{"formula": "C19H14F3N3", "sg": "P-1", "xc": "r²SCAN+rVV10 shifted to the HSE06 gap", "refractive index at long wavelengths": 1.89, "electronic permittivity": 3.59, "refractive index at 589 nm": 2.02, "birefringence at long wavelengths": 0.670, "birefringence at 589 nm": 0.884, "onset of direct absorption at 1 per μm [eV]": 2.89}
{"formula": "ScNb3Ru4", "sg": "Pmmm", "xc": "DFT-r2SCAN", "mean interband ε2 from 800 to 2500 nm": 35}
{"formula": "MgHf3N4", "sg": "Pm-3m", "xc": "DFT-r2SCAN", "interband ε2 (0.5 eV)": 1.1, "interband ε2 (0.75 eV)": 0.41, "interband ε2 (1 eV)": 0.27, "interband ε2 (1.25 eV)": 0.23, "interband ε2 (1.5 eV)": 0.24, "interband ε2 (2 eV)": 2.9}
{"formula": "ScPd3Au3", "sg": "R-3", "xc": "DFT-r2SCAN", "quadrupole coupling size (Pd) [MHz]": 69.5, "highest NQR line (Pd) [MHz]": 19.4}
{"formula": "EuGd2BeO5", "sg": "P21/c", "xc": "DFT-r2SCAN", "elastic constant (C44) [GPa]": 64.0, "elastic constant (C55) [GPa]": 85.8, "elastic constant (C66) [GPa]": 95.1, "elastic constant (C15) [GPa]": 2.7, "elastic constant (C25) [GPa]": 5.4, "elastic constant (C35) [GPa]": 7.7}
{"formula": "MgNiGeO4", "sg": "Imma", "xc": "r²SCAN+U shifted to the HSE06 gap", "onset of direct absorption at 1 per μm [eV]": 5.08, "calculated onset above band gap [eV]": 0.91, "onset of direct absorption at 10 per μm [eV]": 5.34, "direct absorption at 589 nm [per μm]": 0.00, "efficiency of an ideal solar cell 0.5 μm thick by direct absorption [%]": 0.0}
{"formula": "Li4Cr3VO8", "sg": "P2/m", "xc": "r²SCAN+U", "electrons per atom (filled shells, Cr 3d)": 4.1, "band centre from the valence band top (filled shells, Cr 3d) [eV]": -2.98, "electrons per atom (filled shells, V 3d)": 3.2, "band centre from the valence band top (filled shells, V 3d) [eV]": -2.37, "electrons per atom (filled shells, O 2p)": 5.1, "band centre from the valence band top (filled shells, O 2p) [eV]": -4.25}
{"formula": "LiIn5O8", "sg": "F-43m", "xc": "DFT-r2SCAN", "nearest neighbours (Li–O) [Å]": 2.08, "nearest neighbours (In–O) [Å]": 2.10}